Computed values

MnNiSTe (R3m), sheet, 2 layers | LDA | density of states within about 0.2 eV of the Fermi level: 0.587 states/eV per atom | spin polarisation near the Fermi level: 39.13 % | largest spin moment on one atom: 3.452 μB
BIr6Y2 (Fm-3m) | HSE06 | energy of formation: -0.79 eV per atom
FeNi2 (P-62m), (10-10) facet, 11.7 Å film | PET-OMat-S (machine-learned potential) | surface energy: 2.18 J/m²
Br2Cl4MnTl2 (I4/mmm) | PBEsol | net moment: 0.33 μB per atom
BiSbSeTe2 (Cm), two-dimensional structure, 1 layer | HISS | electron affinity: 4.33 eV
GaPt3, (101)-oriented film, about 9 Å thick | r²SCAN | density of states within about 0.2 eV of the Fermi level: 0.678 states/eV per atom
Al4Co5Ga (P4/mmm) | vdW-DF3-opt2 | density of states within about 0.2 eV of the Fermi level: 0.504 states/eV per atom
BSi2As (I-42d), (110) surface, 7.2 Å film | PBEsol+D3(BJ) (remark: doubtful: it includes the strain energy of another functional's geometry) | surface energy: 2.03 J/m²
CaPRh (P213), C_P defect, 1 in 8 | PBEsol | density of states within about 0.4 eV of the Fermi level: 0.379 states/eV per atom
GaHfS (P4/nmm) | r2SCAN+SOC | density of states within about 0.4 eV of the Fermi level: 0.339 states/eV per atom
As7Ga2In6Sb (Cm), Mg_In defect (site 2 of 6), 1 in 18 | r2SCAN+rVV10+SOC (remark: doubtful: it includes the strain energy of another functional's geometry) | substitution energy: -0.05 eV
InMgZr2 (P4/mmm) | HSE06 | density of states within about 0.4 eV of the Fermi level: 0.668 states/eV per atom